DFT results

Crystal  Symmetry  Theory  c44 [GPa]  Poisson's ratio (Hill)  Polycrystalline longitudinal sound velocity [km s⁻¹]  Shear sound speed (polycrystalline) [km s⁻¹]  ΘD (elastic) [K]
hexagonal Ni₆In₂SnSb  P6̄m2  PET-OMat-S (machine-learned potential)  44.51  0.332  4.618  2.317  308.1